Relaxed structures from a DFT study of vanadium on Ti's site in free-standing monolayer TiS3

They can include metastable forms and reference structures, such as a clean host or a free molecule. Learned potentials proposed many of the starting structures, and made any amorphous part.

A slab (S144Ti47V, charge -1), relaxed in HSE06:
192
Lattice="20.373 0 0 0 20.0266 0 0 0 22" pbc="T T F"
S 0 1.481 8.163
S 3.398 1.476 8.186
S 6.789 1.472 8.209
S 10.186 1.471 8.216
S 13.584 1.472 8.21
S 16.974 1.476 8.186
S 0 3.511 8.166
S 3.404 3.502 8.18
S 6.795 3.497 8.208
S 10.187 3.496 8.215
S 13.578 3.497 8.208
S 16.969 3.502 8.18
S 0 6.488 8.186
S 3.395 6.485 8.192
S 6.791 6.483 8.195
S 10.187 6.482 8.198
S 13.582 6.483 8.195
S 16.978 6.485 8.192
S 0 8.515 8.189
S 3.397 8.511 8.19
S 6.793 8.509 8.195
S 10.187 8.508 8.197
S 13.58 8.509 8.195
S 16.976 8.511 8.19
S 0 11.494 8.189
S 3.397 11.498 8.19
S 6.793 11.499 8.195
S 10.187 11.5 8.197
S 13.58 11.499 8.195
S 16.976 11.498 8.19
S 0 13.521 8.186
S 3.395 13.524 8.192
S 6.791 13.526 8.195
S 10.187 13.527 8.198
S 13.582 13.526 8.195
S 16.978 13.524 8.192
S 0 16.498 8.167
S 3.404 16.507 8.18
S 6.795 16.511 8.208
S 10.187 16.512 8.215
S 13.578 16.511 8.208
S 16.969 16.507 8.179
S 0 18.527 8.163
S 3.399 18.533 8.186
S 6.789 18.537 8.209
S 10.187 18.538 8.216
S 13.584 18.537 8.21
S 16.974 18.533 8.187
Ti 1.689 2.483 9.655
Ti 5.081 2.483 9.688
Ti 8.484 2.482 9.701
Ti 11.889 2.482 9.702
Ti 15.293 2.483 9.689
Ti 18.684 2.483 9.655
Ti 1.696 7.498 9.677
Ti 5.091 7.497 9.681
Ti 8.488 7.495 9.685
Ti 11.885 7.495 9.685
Ti 15.282 7.497 9.681
Ti 18.677 7.498 9.677
Ti 1.696 12.511 9.677
Ti 5.091 12.512 9.681
Ti 8.488 12.513 9.685
Ti 11.885 12.513 9.685
Ti 15.282 12.512 9.681
Ti 18.677 12.51 9.677
Ti 1.689 17.526 9.655
Ti 5.08 17.526 9.688
Ti 8.484 17.526 9.702
Ti 11.889 17.526 9.702
Ti 15.293 17.526 9.688
Ti 18.684 17.526 9.655
S 1.681 20.018 10.541
S 18.692 20.018 10.541
S 1.692 4.999 10.562
S 5.09 4.997 10.573
S 8.488 4.995 10.583
S 11.885 4.995 10.583
S 15.283 4.997 10.573
S 18.682 4.999 10.562
S 1.697 10.004 10.569
S 5.093 10.004 10.571
S 8.489 10.004 10.574
S 11.884 10.004 10.574
S 15.28 10.004 10.571
S 18.676 10.004 10.569
S 1.691 15.009 10.562
S 5.09 15.012 10.573
S 8.488 15.013 10.583
S 11.885 15.013 10.583
S 15.283 15.012 10.573
S 18.682 15.009 10.562
S 5.08 20.018 10.592
S 8.484 20.018 10.609
S 11.889 20.018 10.609
S 15.293 20.018 10.592
S 0 2.465 11.418
S 3.365 2.501 11.426
S 6.776 2.496 11.446
S 13.598 2.496 11.446
S 17.008 2.501 11.426
S 0 7.502 11.432
S 3.393 7.502 11.432
S 6.789 7.501 11.436
S 10.187 7.501 11.439
S 13.585 7.501 11.436
S 16.98 7.502 11.432
S 0 12.507 11.432
S 3.393 12.507 11.432
S 6.788 12.508 11.436
S 10.187 12.508 11.439
S 13.585 12.508 11.436
S 16.98 12.507 11.432
S 0 17.544 11.418
S 3.365 17.508 11.426
S 6.775 17.513 11.446
S 13.598 17.513 11.446
S 17.008 17.508 11.426
S 10.187 2.495 11.453
S 10.187 17.513 11.453
Ti 0 4.985 12.319
Ti 3.386 4.988 12.32
Ti 6.784 4.99 12.332
Ti 10.187 4.991 12.337
Ti 13.589 4.99 12.332
Ti 16.987 4.988 12.32
Ti 0 10.004 12.323
Ti 3.394 10.004 12.323
Ti 6.789 10.004 12.326
Ti 10.187 10.004 12.328
Ti 13.584 10.004 12.326
Ti 16.979 10.004 12.324
Ti 0 15.023 12.319
Ti 3.386 15.021 12.32
Ti 6.784 15.019 12.332
Ti 10.187 15.017 12.337
Ti 13.589 15.019 12.332
Ti 16.987 15.021 12.32
V 0 20.017 12.303
Ti 3.269 20.018 12.32
Ti 17.104 20.017 12.32
Ti 6.738 20.018 12.35
Ti 10.187 20.018 12.358
Ti 13.636 20.018 12.351
S 1.618 0.991 13.826
S 5.035 1.001 13.822
S 8.47 1.003 13.837
S 11.903 1.002 13.837
S 15.339 1.001 13.822
S 18.755 0.992 13.825
S 1.696 3.975 13.808
S 5.086 3.977 13.813
S 8.485 3.981 13.822
S 11.888 3.981 13.822
S 15.287 3.977 13.813
S 18.677 3.975 13.809
S 1.693 6.002 13.809
S 5.083 6.003 13.814
S 8.484 6.007 13.82
S 11.889 6.007 13.82
S 15.29 6.003 13.814
S 18.681 6.002 13.808
S 1.697 8.991 13.811
S 5.091 8.991 13.813
S 8.488 8.991 13.815
S 11.885 8.991 13.815
S 15.282 8.991 13.813
S 18.676 8.991 13.812
S 1.697 11.017 13.812
S 5.091 11.017 13.813
S 8.488 11.017 13.815
S 11.885 11.017 13.815
S 15.282 11.017 13.813
S 18.676 11.018 13.812
S 1.693 14.006 13.808
S 5.083 14.005 13.814
S 8.484 14.002 13.82
S 11.889 14.002 13.82
S 15.29 14.005 13.814
S 18.681 14.007 13.809
S 1.696 16.033 13.809
S 5.086 16.032 13.813
S 8.485 16.028 13.822
S 11.888 16.028 13.822
S 15.287 16.032 13.813
S 18.677 16.033 13.808
S 1.618 19.016 13.825
S 5.035 19.008 13.822
S 8.47 19.006 13.837
S 11.902 19.006 13.837
S 15.338 19.007 13.822
S 18.755 19.017 13.827

A slab (S144Ti47V, charge -1, net moment 2 μB), relaxed in HSE06:
192
Lattice="20.373 0 0 0 20.0266 0 0 0 22" pbc="T T F"
S 16.985 1.501 7.945
S 13.572 16.493 7.948
S 16.971 16.478 7.946
S 13.571 18.52 7.949
S 16.964 18.504 7.923
S 0.014 1.474 7.985
S 3.4 1.469 8.014
S 6.788 1.481 7.987
S 10.19 1.488 7.96
S 13.589 1.488 7.955
S 0.013 3.501 7.982
S 3.393 3.495 7.996
S 6.781 3.507 7.984
S 10.181 3.514 7.965
S 13.578 3.514 7.955
S 16.977 3.526 7.961
S 0.002 6.485 7.982
S 3.392 6.482 7.991
S 6.783 6.488 7.984
S 10.18 6.49 7.976
S 13.58 6.488 7.973
S 16.98 6.489 7.974
S 0.001 8.511 7.985
S 3.391 8.508 7.984
S 6.782 8.514 7.984
S 10.18 8.516 7.977
S 13.58 8.514 7.973
S 16.98 8.515 7.979
S 0.006 11.5 7.979
S 3.394 11.5 7.991
S 6.782 11.502 7.985
S 10.177 11.494 7.977
S 13.578 11.489 7.969
S 16.982 11.485 7.975
S 0.002 13.526 7.986
S 3.393 13.526 7.985
S 6.783 13.528 7.988
S 10.18 13.519 7.975
S 13.579 13.515 7.969
S 16.979 13.511 7.968
S 0.02 16.517 7.964
S 3.395 16.513 8.012
S 6.773 16.513 7.99
S 10.174 16.497 7.965
S 0.012 18.544 7.99
S 3.394 18.54 8.002
S 6.774 18.538 8
S 10.175 18.523 7.962
Ti 11.888 2.497 9.446
Ti 15.287 2.499 9.443
Ti 11.879 17.511 9.443
Ti 15.276 17.506 9.432
Ti 18.664 17.516 9.424
Ti 1.694 2.474 9.493
Ti 5.089 2.49 9.488
Ti 8.49 2.497 9.458
Ti 18.68 2.49 9.45
Ti 1.695 7.496 9.478
Ti 5.085 7.499 9.477
Ti 8.482 7.501 9.468
Ti 11.882 7.501 9.461
Ti 15.281 7.499 9.461
Ti 18.679 7.496 9.47
Ti 1.697 12.514 9.477
Ti 5.086 12.516 9.48
Ti 8.482 12.511 9.469
Ti 11.881 12.505 9.459
Ti 15.28 12.502 9.456
Ti 18.678 12.508 9.466
Ti 1.703 17.541 9.494
Ti 5.078 17.531 9.502
Ti 8.481 17.517 9.462
S 11.881 5.002 10.348
S 15.278 5.001 10.347
S 11.881 15.004 10.345
S 15.277 15.001 10.339
S 18.678 15.002 10.345
S 8.517 20.017 10.343
S 11.89 20.016 10.331
S 15.258 20.016 10.325
S 18.561 20.017 10.257
S 1.711 0.006 10.416
S 1.693 4.991 10.369
S 5.087 5.001 10.372
S 8.484 5.004 10.358
S 18.678 4.996 10.356
S 1.696 10.005 10.364
S 5.089 10.008 10.365
S 8.483 10.007 10.361
S 11.881 10.004 10.355
S 15.279 10.001 10.354
S 18.677 10.004 10.36
S 1.698 15.018 10.368
S 5.087 15.019 10.375
S 8.484 15.009 10.359
S 5.099 20.022 10.402
S 6.806 2.503 11.22
S 10.196 2.5 11.203
S 13.587 2.5 11.196
S 16.979 2.497 11.2
S 20.369 2.466 11.239
S 3.39 7.504 11.231
S 6.788 7.505 11.226
S 10.185 7.503 11.217
S 13.58 7.502 11.214
S 16.975 7.499 11.218
S 20.369 7.499 11.227
S -0.001 12.51 11.226
S 3.391 12.514 11.234
S 6.788 12.511 11.228
S 10.186 12.507 11.217
S 13.581 12.503 11.21
S 16.974 12.503 11.213
S 6.8 17.511 11.23
S 10.194 17.506 11.205
S 13.586 17.504 11.19
S 16.973 17.5 11.183
S 20.347 17.501 11.209
S 3.401 2.513 11.251
S 3.386 17.529 11.264
V 20.207 19.903 11.984
Ti -0.001 4.962 12.123
Ti 3.379 4.98 12.135
Ti 6.782 4.994 12.12
Ti 10.183 4.995 12.106
Ti 13.582 4.992 12.101
Ti 16.98 4.983 12.104
Ti -0.001 10.002 12.118
Ti 3.39 10.007 12.12
Ti 6.786 10.008 12.118
Ti 10.183 10.005 12.111
Ti 13.581 10.002 12.107
Ti 16.978 10 12.11
Ti -0.001 15.028 12.117
Ti 3.387 15.047 12.132
Ti 6.787 15.023 12.122
Ti 10.187 15.014 12.105
Ti 13.584 15.012 12.095
Ti 16.979 15.012 12.093
Ti 6.818 20.009 12.099
Ti 10.21 20.008 12.091
Ti 13.602 20.016 12.081
Ti 17.002 20.01 12.078
Ti 3.393 0.089 12.24
S 18.76 0.937 13.592
S 5.339 1.035 13.626
S 8.594 1.003 13.577
S 11.937 1 13.575
S 15.321 0.994 13.577
S 1.673 3.955 13.623
S 5.079 3.986 13.624
S 8.48 3.983 13.602
S 11.874 3.979 13.59
S 15.262 3.973 13.588
S 18.645 3.952 13.592
S 1.69 5.997 13.592
S 5.095 6.013 13.603
S 8.497 6.009 13.598
S 11.892 6.005 13.592
S 15.285 5.999 13.591
S 18.676 5.979 13.608
S 1.693 9 13.618
S 5.09 8.999 13.611
S 8.487 8.993 13.602
S 11.881 8.991 13.596
S 15.274 8.989 13.597
S 18.668 8.98 13.593
S 1.695 11.028 13.597
S 5.092 11.025 13.603
S 8.491 11.02 13.602
S 11.886 11.017 13.596
S 15.278 11.015 13.595
S 18.672 11.007 13.61
S 1.682 14.048 13.625
S 5.082 14.025 13.617
S 8.488 14.005 13.601
S 11.885 14.002 13.589
S 15.276 14.002 13.584
S 18.661 13.991 13.577
S 8.505 16.031 13.599
S 11.896 16.028 13.585
S 15.285 16.028 13.579
S 18.672 16.017 13.608
S 1.696 16.08 13.598
S 5.109 16.052 13.607
S 8.488 19.009 13.606
S 11.878 19.004 13.583
S 15.241 18.999 13.567
S 18.572 18.958 13.579
S 1.541 19.276 13.619
S 5.074 19.06 13.673
S 2.281 1.086 14.077

A slab (S144Ti47V, charge -2, net moment 3 μB), relaxed in r2SCAN+rVV10:
192
Lattice="20.407 0 0 0 20.027 0 0 0 22" pbc="T T F"
S 0 1.478 8.145
S 0 18.529 8.148
S 3.406 1.474 8.162
S 6.805 1.476 8.174
S 10.203 1.473 8.181
S 13.602 1.476 8.174
S 17 1.474 8.163
S -0.001 3.515 8.172
S 3.403 3.511 8.168
S 6.805 3.512 8.18
S 10.203 3.509 8.182
S 13.602 3.512 8.18
S 17.003 3.51 8.168
S -0.001 6.481 8.178
S 3.398 6.48 8.18
S 6.801 6.481 8.179
S 10.203 6.48 8.18
S 13.605 6.481 8.179
S 17.007 6.48 8.181
S -0.001 8.518 8.181
S 3.398 8.516 8.179
S 6.801 8.517 8.178
S 10.203 8.516 8.177
S 13.606 8.517 8.178
S 17.008 8.516 8.179
S -0.001 11.488 8.182
S 3.398 11.49 8.179
S 6.801 11.489 8.179
S 10.203 11.489 8.179
S 13.605 11.489 8.179
S 17.007 11.491 8.179
S -0.001 13.525 8.178
S 3.398 13.526 8.182
S 6.8 13.525 8.18
S 10.203 13.525 8.18
S 13.606 13.525 8.18
S 17.007 13.527 8.182
S 0 16.492 8.173
S 3.404 16.495 8.169
S 6.805 16.494 8.18
S 10.203 16.495 8.185
S 13.601 16.494 8.18
S 17.003 16.495 8.17
S 3.407 18.531 8.163
S 6.805 18.53 8.175
S 10.203 18.531 8.18
S 13.602 18.531 8.176
S 17 18.531 8.164
Ti 1.699 2.483 9.663
Ti 5.101 2.492 9.678
Ti 8.502 2.492 9.687
Ti 11.904 2.492 9.687
Ti 15.305 2.492 9.679
Ti 18.707 2.482 9.663
Ti 1.698 7.496 9.686
Ti 5.1 7.498 9.685
Ti 8.502 7.498 9.684
Ti 11.904 7.498 9.685
Ti 15.306 7.498 9.685
Ti 18.708 7.496 9.686
Ti 1.698 12.509 9.687
Ti 5.1 12.508 9.685
Ti 8.502 12.508 9.685
Ti 11.904 12.508 9.685
Ti 15.306 12.508 9.685
Ti 18.708 12.509 9.687
Ti 1.7 17.523 9.664
Ti 5.101 17.513 9.679
Ti 8.502 17.514 9.688
Ti 11.904 17.514 9.688
Ti 15.305 17.513 9.68
Ti 18.706 17.524 9.665
S 1.694 4.984 10.577
S 5.099 4.994 10.575
S 8.502 4.995 10.578
S 11.904 4.995 10.578
S 15.307 4.994 10.575
S 18.712 4.984 10.577
S 1.699 10.003 10.578
S 5.099 10.003 10.576
S 8.502 10.003 10.576
S 11.904 10.003 10.576
S 15.306 10.003 10.576
S 18.707 10.003 10.578
S 1.694 15.021 10.577
S 5.1 15.012 10.576
S 8.502 15.011 10.579
S 11.904 15.011 10.579
S 15.306 15.012 10.576
S 18.712 15.021 10.577
S 1.698 20.017 10.552
S 5.104 20.016 10.569
S 8.501 20.016 10.582
S 11.905 20.016 10.582
S 15.303 20.017 10.57
S 18.709 20.017 10.553
S 0 2.449 11.434
S 3.393 2.489 11.436
S 6.797 2.491 11.448
S 13.609 2.491 11.448
S 17.013 2.489 11.436
S 3.399 7.496 11.45
S 6.8 7.499 11.449
S 10.203 7.499 11.449
S 13.605 7.499 11.45
S 17.007 7.497 11.45
S 3.393 17.516 11.436
S 6.797 17.515 11.449
S 13.609 17.515 11.45
S 17.013 17.516 11.437
S 0 17.557 11.434
S 10.203 2.491 11.452
S -0.001 7.495 11.453
S -0.001 12.51 11.454
S 3.399 12.508 11.451
S 6.801 12.507 11.45
S 10.203 12.506 11.45
S 13.605 12.507 11.45
S 17.007 12.509 11.451
S 10.203 17.515 11.453
Ti 0 4.991 12.346
Ti 3.398 4.99 12.34
Ti 6.8 4.995 12.343
Ti 10.203 4.996 12.345
Ti 13.606 4.995 12.343
Ti 17.008 4.991 12.34
Ti -0.001 10.003 12.343
Ti 3.4 10.002 12.341
Ti 6.801 10.002 12.34
Ti 10.203 10.003 12.34
Ti 13.604 10.003 12.34
Ti 17.006 10.003 12.341
Ti 0 15.014 12.346
Ti 3.399 15.014 12.341
Ti 6.801 15.01 12.344
Ti 10.203 15.009 12.346
Ti 13.605 15.011 12.344
Ti 17.007 15.015 12.341
V 0 20.016 12.29
Ti 3.37 20.016 12.31
Ti 6.787 20.016 12.34
Ti 10.203 20.016 12.344
Ti 13.619 20.017 12.34
Ti 17.037 20.017 12.312
S 1.649 0.997 13.798
S 5.07 1.007 13.835
S 8.493 1.008 13.845
S 11.913 1.007 13.846
S 15.337 1.008 13.835
S 18.759 0.998 13.798
S 5.101 3.974 13.848
S 15.305 3.975 13.849
S 1.7 6.009 13.848
S 5.097 6.01 13.849
S 15.309 6.011 13.849
S 18.706 6.009 13.849
S 1.7 8.984 13.847
S 5.101 8.984 13.845
S 8.502 8.984 13.845
S 11.904 8.984 13.844
S 15.304 8.985 13.846
S 18.705 8.984 13.847
S 1.7 11.021 13.847
S 5.101 11.021 13.845
S 8.502 11.021 13.845
S 11.903 11.02 13.845
S 15.305 11.021 13.845
S 18.706 11.021 13.848
S 1.7 13.997 13.85
S 5.098 13.994 13.849
S 15.308 13.995 13.85
S 18.706 13.997 13.85
S 1.649 19.008 13.798
S 5.07 18.999 13.835
S 8.494 18.999 13.845
S 11.913 18.998 13.845
S 15.335 19 13.836
S 18.759 19.009 13.799
S 1.701 3.973 13.855
S 8.502 3.978 13.852
S 11.904 3.978 13.851
S 18.704 3.973 13.855
S 8.5 6.014 13.85
S 11.905 6.013 13.851
S 8.501 13.992 13.852
S 11.905 13.992 13.851
S 1.701 16.033 13.855
S 5.101 16.03 13.851
S 8.502 16.028 13.852
S 11.904 16.027 13.853
S 15.305 16.031 13.85
S 18.705 16.033 13.855

A slab (S144Ti47V, charge -2, net moment 1 μB), relaxed in HSE06:
192
Lattice="20.373 0 0 0 20.0266 0 0 0 22" pbc="T T F"
S 16.985 1.502 7.944
S 13.571 16.49 7.946
S 16.971 16.474 7.944
S 13.571 18.517 7.947
S 16.964 18.501 7.921
S 0.015 1.477 7.983
S 3.4 1.47 8.013
S 6.788 1.482 7.985
S 10.189 1.489 7.957
S 13.588 1.489 7.953
S 0.014 3.505 7.981
S 3.394 3.498 7.996
S 6.781 3.509 7.983
S 10.181 3.516 7.963
S 13.578 3.516 7.953
S 16.977 3.529 7.959
S 0.002 6.488 7.977
S 3.392 6.484 7.986
S 6.784 6.49 7.98
S 10.18 6.492 7.971
S 13.58 6.491 7.968
S 16.98 6.492 7.968
S 0.001 8.515 7.982
S 3.391 8.512 7.983
S 6.783 8.517 7.983
S 10.18 8.519 7.975
S 13.58 8.517 7.97
S 16.98 8.518 7.977
S 0.006 11.496 7.976
S 3.395 11.497 7.988
S 6.782 11.499 7.981
S 10.177 11.491 7.973
S 13.577 11.485 7.965
S 16.982 11.482 7.971
S 0.003 13.523 7.979
S 3.393 13.524 7.98
S 6.784 13.526 7.982
S 10.179 13.517 7.969
S 13.578 13.512 7.962
S 16.979 13.509 7.962
S 0.021 16.512 7.964
S 3.396 16.51 8.012
S 6.773 16.51 7.989
S 10.173 16.494 7.964
S 0.011 18.54 7.987
S 3.394 18.538 8
S 6.773 18.537 7.999
S 10.174 18.521 7.96
Ti 11.888 2.499 9.446
Ti 15.286 2.501 9.443
Ti 11.879 17.507 9.444
Ti 15.275 17.502 9.432
Ti 18.664 17.511 9.424
Ti 1.694 2.477 9.495
Ti 5.09 2.492 9.49
Ti 8.491 2.499 9.459
Ti 18.68 2.493 9.45
Ti 1.695 7.499 9.478
Ti 5.086 7.502 9.477
Ti 8.483 7.504 9.468
Ti 11.881 7.504 9.46
Ti 15.28 7.502 9.46
Ti 18.678 7.5 9.469
Ti 1.698 12.511 9.476
Ti 5.087 12.514 9.479
Ti 8.482 12.509 9.468
Ti 11.88 12.502 9.457
Ti 15.279 12.499 9.454
Ti 18.677 12.505 9.463
Ti 1.703 17.537 9.495
Ti 5.078 17.529 9.504
Ti 8.481 17.515 9.463
S 11.881 5.001 10.347
S 15.278 4.999 10.346
S 11.881 15.006 10.343
S 15.277 15.002 10.337
S 18.677 15.002 10.344
S 8.517 20.017 10.342
S 11.89 20.016 10.33
S 15.258 20.015 10.323
S 18.565 20.016 10.254
S 1.71 0.007 10.416
S 1.694 4.99 10.368
S 5.087 4.999 10.372
S 8.484 5.002 10.358
S 18.677 4.996 10.354
S 1.696 10.005 10.366
S 5.089 10.007 10.367
S 8.483 10.006 10.362
S 11.881 10.003 10.356
S 15.278 10 10.355
S 18.676 10.003 10.361
S 1.698 15.019 10.367
S 5.088 15.021 10.374
S 8.484 15.011 10.358
S 5.098 20.023 10.402
S 6.808 2.502 11.22
S 10.197 2.499 11.203
S 13.587 2.499 11.195
S 16.979 2.496 11.198
S 20.368 2.471 11.237
S 3.391 7.503 11.23
S 6.789 7.503 11.225
S 10.185 7.501 11.217
S 13.58 7.5 11.213
S 16.975 7.497 11.217
S 20.369 7.498 11.226
S -0.002 12.51 11.224
S 3.391 12.515 11.232
S 6.788 12.513 11.227
S 10.186 12.508 11.216
S 13.58 12.504 11.209
S 16.973 12.503 11.21
S 6.8 17.513 11.23
S 10.194 17.508 11.204
S 13.585 17.505 11.189
S 16.972 17.5 11.181
S 20.347 17.5 11.208
S 3.401 2.512 11.251
S 3.386 17.53 11.264
V 20.206 19.899 11.983
Ti -0.002 4.968 12.12
Ti 3.379 4.984 12.133
Ti 6.783 4.997 12.118
Ti 10.184 4.997 12.104
Ti 13.581 4.995 12.098
Ti 16.978 4.987 12.101
Ti -0.001 10.002 12.118
Ti 3.391 10.008 12.122
Ti 6.787 10.008 12.119
Ti 10.184 10.005 12.113
Ti 13.58 10.002 12.109
Ti 16.976 10 12.111
Ti -0.001 15.022 12.114
Ti 3.387 15.043 12.13
Ti 6.788 15.02 12.12
Ti 10.188 15.01 12.103
Ti 13.584 15.008 12.092
Ti 16.978 15.008 12.09
Ti 6.82 20.008 12.097
Ti 10.211 20.008 12.089
Ti 13.603 20.016 12.078
Ti 17.004 20.008 12.073
Ti 3.392 0.088 12.237
S 18.759 0.937 13.591
S 5.34 1.037 13.621
S 8.595 1.003 13.576
S 11.938 1 13.574
S 15.322 0.994 13.574
S 1.672 3.96 13.624
S 5.079 3.989 13.625
S 8.481 3.985 13.604
S 11.875 3.98 13.591
S 15.263 3.975 13.588
S 18.646 3.956 13.592
S 1.689 6.002 13.592
S 5.095 6.016 13.603
S 8.497 6.012 13.598
S 11.891 6.007 13.591
S 15.283 6.002 13.59
S 18.675 5.983 13.607
S 1.693 9 13.622
S 5.09 9 13.617
S 8.487 8.994 13.608
S 11.882 8.991 13.603
S 15.275 8.989 13.602
S 18.668 8.98 13.598
S 1.694 11.028 13.602
S 5.093 11.027 13.607
S 8.491 11.02 13.607
S 11.885 11.017 13.602
S 15.278 11.015 13.6
S 18.672 11.007 13.615
S 1.682 14.043 13.623
S 5.083 14.022 13.618
S 8.489 14.002 13.602
S 11.885 13.998 13.589
S 15.275 13.998 13.583
S 18.661 13.986 13.576
S 8.505 16.029 13.601
S 11.896 16.025 13.587
S 15.285 16.025 13.581
S 18.672 16.013 13.609
S 1.695 16.075 13.6
S 5.109 16.05 13.608
S 8.49 19.008 13.606
S 11.88 19.002 13.581
S 15.242 18.998 13.565
S 18.574 18.955 13.576
S 1.543 19.274 13.62
S 5.074 19.061 13.674
S 2.282 1.087 14.079

A slab (S144Ti47V, charge +1, net moment 2 μB), relaxed in HSE06:
192
Lattice="20.373 0 0 0 20.0266 0 0 0 22" pbc="T T F"
S 0 1.48 8.175
S 3.401 1.481 8.188
S 6.794 1.482 8.197
S 10.186 1.481 8.202
S 13.579 1.482 8.197
S 16.971 1.48 8.189
S 0.001 3.504 8.195
S 3.397 3.504 8.191
S 6.794 3.506 8.199
S 10.186 3.504 8.201
S 13.579 3.506 8.198
S 16.976 3.504 8.19
S 0 6.489 8.198
S 3.394 6.488 8.2
S 6.79 6.489 8.199
S 10.187 6.489 8.199
S 13.583 6.489 8.198
S 16.979 6.487 8.201
S 0 8.512 8.203
S 3.393 8.511 8.201
S 6.79 8.513 8.199
S 10.187 8.512 8.199
S 13.583 8.513 8.199
S 16.98 8.511 8.2
S 0 11.496 8.203
S 3.393 11.498 8.2
S 6.79 11.496 8.199
S 10.187 11.496 8.199
S 13.583 11.496 8.199
S 16.98 11.498 8.2
S 0 13.52 8.197
S 3.394 13.522 8.201
S 6.79 13.52 8.198
S 10.187 13.52 8.199
S 13.583 13.52 8.198
S 16.979 13.521 8.2
S 0 16.505 8.194
S 3.397 16.506 8.189
S 6.794 16.503 8.199
S 10.186 16.505 8.201
S 13.579 16.503 8.198
S 16.975 16.505 8.19
S 0.001 18.529 8.174
S 3.402 18.53 8.189
S 6.795 18.527 8.197
S 10.187 18.528 8.202
S 13.579 18.527 8.197
S 16.971 18.529 8.189
Ti 1.699 2.48 9.667
Ti 5.094 2.493 9.678
Ti 8.489 2.493 9.685
Ti 11.884 2.493 9.685
Ti 15.279 2.493 9.678
Ti 18.675 2.48 9.667
Ti 1.696 7.498 9.685
Ti 5.092 7.5 9.683
Ti 8.489 7.501 9.683
Ti 11.885 7.501 9.682
Ti 15.281 7.5 9.683
Ti 18.677 7.498 9.685
Ti 1.696 12.511 9.685
Ti 5.092 12.509 9.683
Ti 8.489 12.508 9.683
Ti 11.885 12.508 9.683
Ti 15.281 12.509 9.683
Ti 18.677 12.511 9.685
Ti 1.698 17.529 9.667
Ti 5.094 17.516 9.678
Ti 8.489 17.516 9.685
Ti 11.884 17.516 9.685
Ti 15.279 17.516 9.678
Ti 18.675 17.529 9.666
S 1.692 4.987 10.584
S 5.092 4.996 10.582
S 8.489 4.997 10.584
S 11.884 4.997 10.584
S 15.281 4.996 10.582
S 18.681 4.987 10.584
S 1.697 10.005 10.586
S 5.092 10.004 10.584
S 8.488 10.004 10.584
S 11.885 10.004 10.584
S 15.281 10.004 10.584
S 18.676 10.004 10.586
S 1.692 15.022 10.583
S 5.092 15.013 10.582
S 8.489 15.012 10.584
S 11.884 15.012 10.584
S 15.281 15.013 10.582
S 18.681 15.022 10.583
S 1.704 20.018 10.568
S 5.099 20.018 10.58
S 8.488 20.018 10.59
S 11.884 20.018 10.59
S 15.273 20.018 10.579
S 18.669 20.017 10.567
S 0 2.45 11.426
S 3.391 2.492 11.427
S 6.788 2.494 11.437
S 10.187 2.494 11.44
S 13.585 2.494 11.437
S 16.983 2.492 11.427
S 0 7.496 11.44
S 3.394 7.498 11.438
S 6.79 7.5 11.437
S 10.187 7.501 11.437
S 13.583 7.5 11.437
S 16.979 7.498 11.438
S 0 12.513 11.44
S 3.394 12.511 11.438
S 6.79 12.509 11.437
S 10.187 12.508 11.437
S 13.583 12.508 11.437
S 16.979 12.511 11.438
S 3.391 17.517 11.427
S 6.788 17.515 11.437
S 10.187 17.515 11.44
S 13.585 17.515 11.437
S 16.983 17.517 11.427
S 0 17.559 11.425
Ti 0 4.99 12.34
Ti 3.394 4.992 12.335
Ti 6.79 4.996 12.338
Ti 10.187 4.997 12.34
Ti 13.583 4.996 12.338
Ti 16.979 4.992 12.335
Ti 0 10.004 12.341
Ti 3.395 10.005 12.34
Ti 6.791 10.004 12.338
Ti 10.187 10.004 12.338
Ti 13.582 10.004 12.338
Ti 16.978 10.004 12.34
Ti 0 15.019 12.34
Ti 3.394 15.017 12.335
Ti 6.79 15.013 12.338
Ti 10.187 15.011 12.34
Ti 13.583 15.013 12.338
Ti 16.979 15.017 12.335
V 0 20.017 12.292
Ti 3.376 20.018 12.316
Ti 6.781 20.018 12.342
Ti 10.187 20.018 12.344
Ti 13.592 20.018 12.341
Ti 16.998 20.017 12.316
S 1.65 0.992 13.782
S 5.07 1.002 13.818
S 8.483 1.003 13.826
S 11.891 1.003 13.826
S 15.304 1.002 13.817
S 18.723 0.993 13.78
S 1.699 3.979 13.825
S 5.093 3.983 13.821
S 8.488 3.985 13.822
S 11.884 3.985 13.822
S 15.279 3.982 13.82
S 18.673 3.98 13.825
S 1.697 6.003 13.82
S 5.09 6.006 13.82
S 8.488 6.009 13.823
S 11.886 6.009 13.823
S 15.284 6.006 13.82
S 18.677 6.004 13.819
S 1.698 8.992 13.824
S 5.093 8.993 13.823
S 8.489 8.993 13.822
S 11.884 8.993 13.822
S 15.28 8.992 13.823
S 18.675 8.993 13.825
S 1.698 11.016 13.825
S 5.093 11.017 13.823
S 8.489 11.016 13.822
S 11.884 11.016 13.822
S 15.28 11.016 13.823
S 18.675 11.016 13.825
S 1.697 14.004 13.818
S 5.089 14.003 13.82
S 8.487 14 13.823
S 11.886 14 13.823
S 15.284 14.003 13.82
S 18.677 14.005 13.82
S 1.699 16.028 13.826
S 5.093 16.027 13.82
S 8.488 16.024 13.822
S 11.885 16.024 13.822
S 15.28 16.027 13.82
S 18.673 16.029 13.825
S 1.651 19.015 13.779
S 5.07 19.006 13.818
S 8.482 19.006 13.826
S 11.89 19.006 13.826
S 15.302 19.006 13.817
S 18.722 19.016 13.782
